magnesium orthogermanate (Mg2GeO4) (Pnma, orthorhombic), Sc_Ge by r2SCAN, against HSE06's band edges => acceptor ionization energy ΔEA from the valence band edge 1.99 eV, distance of the deepest charge transition level from the closer band edge 1.99 eV
wolframite-type ScTaO4 (P2/c), Zr on Ta's site by r2SCAN, against HSE06's band edges => acceptor ionization energy ΔEA from the valence band edge 1.00 eV, distance of the deepest charge transition level from the closer band edge 1.00 eV, defect emission peak energy 3.64 eV, classical capture barrier height in the configuration coordinate diagram 2.85 eV
GaAgTeSe (I2_12_12_1, orthorhombic), N_i by r2SCAN+rVV10, against HSE06's band edges => acceptor ionization energy ΔEA from the valence band edge 1.14 eV
zinc-blende boron monophosphide (F-43m, cubic), Be_B by r2SCAN, against HSE06's band edges => acceptor ionization energy ΔEA from the valence band edge 0.21 eV, distance of the deepest charge transition level from the closer band edge 0.21 eV
Zn4Te3Se (P-43m), P on Te's site by a hydrogen-like model (on r2SCAN+rVV10's band mass) (remark: a hydrogen-like estimate) => acceptor ionization energy ΔEA from the valence band edge 0.08 eV, distance of the deepest charge transition level from the closer band edge 0.08 eV
Cu2SiTe2Se (Cmc2_1, orthorhombic), N_i by a hydrogen-like model (on r2SCAN's band mass) (remark: a hydrogen-like estimate) => acceptor ionization energy ΔEA from the valence band edge 0.04 eV
Ga2Al4O8(O2) (Pnnm), Zn on Ga's site by r2SCAN, against HSE06's band edges => acceptor ionization energy ΔEA from the valence band edge 2.25 eV, distance of the deepest charge transition level from the closer band edge 2.25 eV, defect emission peak energy 1.68 eV, classical capture barrier height in the configuration coordinate diagram 0.41 eV
magnesium boronitride (Mg3BN3) (P4/mmm, tetragonal), Na_Mg by r2SCAN, against HSE06's band edges => acceptor ionization energy ΔEA from the valence band edge 0.57 eV, distance of the deepest charge transition level from the closer band edge 0.57 eV